{"compound": "Ca2Pd2Cd", "space_group": "Immm", "method": "r²SCAN", "electron-phonon resistivity at 300 K [μΩ·cm]": 8.3}
{"compound": "tetragonal Ta2WMo2", "space_group": "I4mm", "method": "r²SCAN", "electron-phonon resistivity at 300 K [μΩ·cm]": 5.4}